{"compound": "ZrTaTi2Si4", "space_group": "Pmmm, orthorhombic", "method": "DFT-PBEsol", "average volume per atom [Å³/atom]": 15}
{"compound": "hexagonal close-packed Al", "system": "-2.4% biaxial strain in the (0001) plane, other dimensions held", "method": "DFT-PBE", "electronic density of states near the Fermi level (within about 0.2 eV) [states/eV per atom]": 0.411, "average in-plane normal stress (+ tensile, − compressive) [GPa]": -5.186}
{"compound": "bixbyite Ga2O3", "method": "DFT (LDA)", "calculated band-gap energy [eV]": 2.1, "measured": "Ga2O3 (C2/m): band gap 4.9 eV (bulk)"}
{"compound": "ZrC", "space_group": "P-6m2, hexagonal", "method": "DFT (r2SCAN)", "formation enthalpy [eV/atom]": -0.3, "measured": "ZrC (Fm-3m): formation enthalpy -192 kJ/mol"}